According to r²SCAN+rVV10, cotunnite-type SrCl2 (Pnma) has a ρ of 3.47 g cm⁻³, an energy relative to the most stable decomposition products of -278 meV/atom and a cohesive energy of 4.45 eV per atom. In experiments on SrCl2 (Fm-3m), the cohesive energy is 295.9 kcal/mol. In experiments on SrCl2 (cubic, Fm-3m), the density is 3.05 g/cm³.

At the r²SCAN+rVV10 level, Ti3AuO (Pm-3m) shows a ρ of 8.57 g cm⁻³, an energy relative to the most stable decomposition products of -41 meV/atom, a cohesive energy of 5.73 eV per atom and a Fermi-level density of states of 0.65 per eV per atom.

According to r²SCAN+rVV10, NbBaN₂ (P4/nmm, #129) has a ρ of 6.33 g cm⁻³, an energy relative to the most stable decomposition products of 122 meV/atom, a cohesive energy of 5.86 eV per atom and a Fermi-level density of states of 0.62 per eV per atom.

According to r²SCAN, TiPbO₃ (Amm2, #38) has a ρ of 7.99 g cm⁻³, an energy relative to the most stable decomposition products of 10 meV/atom and a cohesive energy of 5.74 eV per atom. Experimentally, TiPbO3 (tetragonal, P4mm) has a density of 7.94 g/cm³ (calculated from crystal structure).

According to r²SCAN+rVV10, PtNaCs₂H₅ (P4/mmm, #123) has a ρ of 4.90 g cm⁻³, an energy relative to the most stable decomposition products of 27 meV/atom and a cohesive energy of 2.69 eV per atom.

At the r²SCAN level, NaBiF4 (P3) shows a ρ of 6.50 g cm⁻³, an energy relative to the most stable decomposition products of -24 meV/atom and a cohesive energy of 3.91 eV per atom.

At the r²SCAN level, Ta₂SeS₃ (P3̄m1, #164) shows a ρ of 7.00 g cm⁻³, an energy relative to the most stable decomposition products of 24 meV/atom, a cohesive energy of 5.66 eV per atom and a Fermi-level density of states of 0.45 per eV per atom.

At the r²SCAN level, alpha-ThSi2-type LaSi₂ shows a ρ of 4.94 g cm⁻³, an energy relative to the most stable decomposition products of -13 meV/atom, a cohesive energy of 5.13 eV per atom and a Fermi-level density of states of 0.44 per eV per atom. Measurements on LaSi2 (I41/amd) find a density of 5 g/cm³ (tetragonal, ThSi2 type).

According to r²SCAN, CsCl-type CoFe has a ρ of 8.34 g cm⁻³, an energy relative to the most stable decomposition products of -21 meV/atom, a cohesive energy of 4.91 eV per atom and a Fermi-level density of states of 0.32 per eV per atom. Experimentally, it has a density of 8.23 g/cm³ (wairauite, calculated from X-ray cell).

According to GGA-PBEsol, Ti₃ZrAs₂ (I4mm, #107) has a ρ of 6.51 g cm⁻³ and a Fermi-level density of states of 0.61 per eV per atom.

According to r²SCAN+rVV10, BiSrKIBr (P4/nmm, #129) has a ρ of 5.02 g cm⁻³, an energy relative to the most stable decomposition products of 47 meV/atom, a cohesive energy of 3.24 eV per atom and a Fermi-level density of states of 0.11 per eV per atom.

At the vdW-DF-cx level, SnS (P2₁/m, #11) shows a ρ of 5.35 g cm⁻³. When SnS (herzenbergite, Pnma) is measured, the density is 5.2 g/cm³ (from X-ray cell).

At the r²SCAN level, Sc₂NiN₂ (I4/mmm, #139) shows a ρ of 5.01 g cm⁻³, a cohesive energy of 6.07 eV per atom and a Fermi-level density of states of 0.152 per eV per atom.

According to r²SCAN, Rh₂KGe₂ (I4/mmm, #139) has a ρ of 6.36 g cm⁻³, an energy relative to the most stable decomposition products of 10 meV/atom, a cohesive energy of 4.40 eV per atom and a Fermi-level density of states of 0.35 per eV per atom.

At the r²SCAN level, CsSbAsF₇ (Cm, #8) shows a ρ of 3.85 g cm⁻³ and a cohesive energy of 3.77 eV per atom.

At the r²SCAN level, Rh₂MgSi₂ (I4/mmm, #139) shows a ρ of 6.12 g cm⁻³, an energy relative to the most stable decomposition products of 36 meV/atom, a cohesive energy of 5.13 eV per atom and a Fermi-level density of states of 0.36 per eV per atom.

According to r²SCAN, LaTaON2 (C2) has a ρ of 9.10 g cm⁻³ and a cohesive energy of 7.09 eV per atom.

According to r²SCAN, NaB2PO6 (P21) has a ρ of 2.73 g cm⁻³ and a cohesive energy of 5.84 eV per atom.

At the r²SCAN+rVV10 level, W₂LiNa₃O₈ (P1, #1) shows a ρ of 5.69 g cm⁻³, an energy relative to the most stable decomposition products of 62 meV/atom and a cohesive energy of 5.50 eV per atom.

At the r²SCAN level, Ni₄Ge₃P₉ (R3, #146) shows a ρ of 4.92 g cm⁻³, an energy relative to the most stable decomposition products of 32 meV/atom, a cohesive energy of 4.09 eV per atom and a Fermi-level density of states of 0.36 per eV per atom.

At the r²SCAN level, ZnNbB₄ (Immm, #71) shows a ρ of 6.04 g cm⁻³, a cohesive energy of 5.63 eV per atom and a Fermi-level density of states of 0.244 per eV per atom.

According to r²SCAN, elpasolite LaNaCs₂I₆ has a ρ of 4.03 g cm⁻³, an energy relative to the most stable decomposition products of 17 meV/atom and a cohesive energy of 3.12 eV per atom. In the lab, LaNaCs2I6 (elpasolite) shows a density of 4.2 g/cm³ (approximate value, Ce-doped).

According to r²SCAN, Hf₃UC₄ (I4/mmm, #139) has a ρ of 12.90 g cm⁻³, an energy relative to the most stable decomposition products of 25 meV/atom, a cohesive energy of 7.73 eV per atom and a Fermi-level density of states of 0.45 per eV per atom.

At the r²SCAN+rVV10 level, ZnBaGeF (P4/nmm, #129) shows a ρ of 5.74 g cm⁻³, an energy relative to the most stable decomposition products of 80 meV/atom, a cohesive energy of 4.01 eV per atom and a Fermi-level density of states of 0.28 per eV per atom.

At the B3LYP level, Nb₂B (Cmcm, #63) shows a ρ of 7.85 g cm⁻³.

According to r²SCAN, NbK₃Se₄ (I4̄3m, #217) has a ρ of 3.36 g cm⁻³ and a cohesive energy of 3.69 eV per atom.

According to r²SCAN+rVV10, SnLi₂I₆ (P3̄1m, #162) has a ρ of 4.77 g cm⁻³, an energy relative to the most stable decomposition products of 7 meV/atom and a cohesive energy of 2.54 eV per atom.

According to GGA-PBEsol, CuSb (P6₃/mmc, #194) has a ρ of 8.17 g cm⁻³ and a Fermi-level density of states of 0.46 per eV per atom.

At the r²SCAN+D4 level, ZrPO₃N (Cc, #9) shows a ρ of 4.70 g cm⁻³.

According to r²SCAN, ZnCd₃Mg₂Sc₂ (P4̄m2, #115) has a ρ of 5.59 g cm⁻³, an energy relative to the most stable decomposition products of 13 meV/atom, a cohesive energy of 2.30 eV per atom and a Fermi-level density of states of 0.33 per eV per atom.

At the r²SCAN level, In₃Ta₃O₁₂B₂ (P31m, #157) shows a ρ of 6.80 g cm⁻³ and a cohesive energy of 6.31 eV per atom.

According to r²SCAN+rVV10, AcGeS (P4/nmm) has a ρ of 6.96 g cm⁻³, a cohesive energy of 5.18 eV per atom and a Fermi-level density of states of 0.431 per eV per atom.